When Ti4Ge2SnPb (P2/m, no. 10) is calculated with r2SCAN, the average DOS within approximately ±0.2 eV of the Fermi level is 0.606 states/eV per atom.